First-principles data

When In4NAsSb2 (P3m1) is calculated with PBEsol, the atomic volume is 27.7 A^3/atom.